First-principles data

Within HSE06, monoclinic SnHg3F6 [C2/m, monoclinic] is found to have a computed band gap of 2.8 eV. orthorhombic Hf2CaSrO6 [Imm2, orthorhombic] was studied in r2SCAN0, where its computed band gap equals 6.9 eV. Within PBE, HfTa4VO3 [Pmmn] is found to have a computed band gap of 0.0 eV. Within HSE06, monoclinic PbNaSbTe3 [Cm, monoclinic] is found to have a computed band gap of 0.9 eV. orthorhombic CuCN2 [Cmcm, orthorhombic] was studied in r2SCAN, where its computed band gap equals 0.0 eV. Within HSE06, tetragonal In2NaKTe4 [I422, tetragonal] is found to have a computed band gap of 1.6 eV. orthorhombic HgTl2Te2 [Pbam, orthorhombic] was studied in HSE06, where its computed band gap equals 0.3 eV. CuGaI4 [I-4] was studied in HSE06, where its computed band gap equals 3.0 eV.